Computed values

At the r²SCAN+rVV10 level, Pnma CsPbBr3(010) on Fd-3m Si(110), fit 2 shows a work of separation per unit area of 0.920 J/m², a shortest interatomic distance across the interface of 2.25 angstrom and an interfacial dipole shift of 0.773 eV.
At the r²SCAN+rVV10 level, cubic LaZn(100) on orthorhombic perovskite NdScO3(101) shows a shortest interatomic distance across the interface of 2.41 angstrom and an interfacial dipole shift of 1.99 eV.
At the r²SCAN+rVV10 level, the 2D heterostructure ZnPS3/MoSeTe shows an E_bind of 15.3 meV/Å², an interlayer spacing of 3.73 angstrom and a dipole-induced potential step at the interface of -0.0556 eV.
At the r²SCAN+rVV10 level, V(110) on Sc2O3(110) (bixbyite type) shows an interfacial separation of 1.66 angstrom.
According to r²SCAN+rVV10, tetragonal CsN3(110) on monoclinic VS4(11-1) has a work of separation per unit area of 0.204 J/m², a shortest interatomic distance across the interface of 3.56 angstrom and an interfacial dipole shift of -0.862 eV.
At the r²SCAN with HSE06 band edges level, the a-ZrO2–MgTi interface (remark: a learned potential made the glass; doubtful) shows a hole barrier height of 4.34 eV.
According to r²SCAN+rVV10 with HSE06 band edges, cubic SrTiO3(100) with an orthorhombic SrSnO3(101) overlayer, coincidence cell 3 has a VBO (SrSnO3 − SrTiO3) of -0.513 eV and a CBO (SrSnO3 − SrTiO3) of -0.275 eV.
According to r²SCAN+rVV10, A15 Nb3Au(110) on monoclinic SrAl4O7(001) (remark: this method failed a lab check: work of separation) has a work of separation per unit area of 1.96 J/m².
According to r²SCAN+rVV10 with HSE06 band edges, cubic Ir(111)/hexagonal InN(0001)A (remark: this method failed a lab check: a barrier's change between two metals on one substrate) has an electron barrier height of -0.282 eV and a hole barrier height of 0.966 eV.
According to r²SCAN+rVV10 with HSE06 band edges, P63/mmc YCuO2(11-20) on Pbcm CaNb2O4(100) has a VBO (YCuO2 − CaNb2O4) of -0.963 eV and a CBO (YCuO2 − CaNb2O4) of 0.873 eV.
At the r²SCAN+rVV10 with HSE06 band edges level, antifluorite Na2O(111) with an orthorhombic BaCO3(100) overlayer shows a VBO (BaCO3 − Na2O) of -2.58 eV and a CBO (BaCO3 − Na2O) of 0.0920 eV.
At the r²SCAN+rVV10 with HSE06 band edges level, hexagonal Ti(10-10)/tetragonal BaZrN2(001) (remark: this method failed a lab check: a barrier's change between two metals on one substrate) shows an electron barrier height of -0.0159 eV and a hole barrier height of 2.00 eV.
According to r²SCAN+rVV10, palmierite-type Ba3V2O8(0001) on anosovite-type Ta3N5(110) has a work of separation per unit area of 0.923 J/m², a shortest interatomic distance across the interface of 2.08 angstrom and an interfacial dipole shift of -3.65 eV.
According to DFT (r2SCAN), ScZr2In in I4/mmm (partner: Al(001), face: (1 1 2)) has a W_adh with Al(001) (DFT, r²SCAN) of 2.60 J/m², a r2SCAN wetting ratio with Al(001) of 1.211 and a r²SCAN-calculated excess energy per unit area of the interface with Al(001) of -0.09 J/m².
At the r²SCAN+rVV10 level, In4SbAs3 in P-43m shows a volume per atom of 29.7 Å3/atom.
According to DFT (r2SCAN), Zr3Ba8Sb4O24 in I4/mmm has a volume per atom of 14.7 Å3/atom.